First-principles data

When a W atom (bonded to 2 O at 2.04 to 2.09 Å and 8 W at 2.64 to 3.26 Å; in the electrode's outer plane) in a stack of sandwich of non-crystalline HfO2 between tungsten (110) slabs enriched in oxygen by 6.2 atoms per nm² is calculated with r²SCAN ΔSCF (remark: atoms' shifts narrowly missed their lab check; one small model of the interface; the stack has a lower, rebuilt form), the W 4f7/2 binding energy relative to the Fermi level, calibrated to one measured line is 31.45 eV and the W 4f binding energy shift relative to the average peak position in the electrode interior is 0.37 eV.